First-principles data

With MN15, we obtain for In5AlAs2P2Sb2 (space group #6) a calculated band gap of 1.36 eV. With HSE06, we obtain for Tl2HgBr4 (space group #12) a calculated band gap of 2.91 eV. With rMS-RPBEl, we obtain for the (001) surface of Ta4Nb (space group I4/m) (11.5 Å film) a calculated band gap of 0.00 eV. With PBEsol, we obtain for ullmannite-type IrBiTe a calculated band gap of 0.47 eV.